Formula	Space group	System	Method	¹³C Fermi contact term a [MHz]	Axial component b of the carbon-13 hyperfine tensor (A∥ = a + 2b) [MHz]	Local spin population from Voronoi analysis [electrons]
3C-SiC	F-43m	Be on Si's site, 3C polytype, charge 0, spin 1, about C2v symmetry, nucleus: C with 1 Be at 1.79 Å and 3 Si at 1.86 to 1.87 Å, 3.16 Å from the atom with the most spin, mean of 2 alike	PBEsol on HSE06 geometries	6.18	4.03	0.114